Simulation summary

We ran PET-OMat-S (machine-learned potential) on rock salt ErP (under biaxial strain of +2.4% in the (110) plane) (remark: not the ground state) and found that its volume is 22.9 Å³ per atom.